DFT results

Crystal	Space group	Theory	Resistivity ρ at 300 K [micro-ohm cm]
Mg3Y3PdSi2	P-62m	PBEsol	44.9